K2Ag3BH4 (space group R3) / r²SCAN+rVV10 / volume 18.9 Å³ per atom
Cs2Cu2SnS4 (space group Ibam) / r2SCAN / formation energy per atom -0.83 eV per atom